Simulation summary

Zr diffusion along the Σ5 (310)[001] symmetric tilt grain boundary in bcc Mo / RPBE (remark: the same calculation in r2SCAN missed its lab check) / segregation energy from its most stable site in bulk Mo (negative if bound): -0.43 eV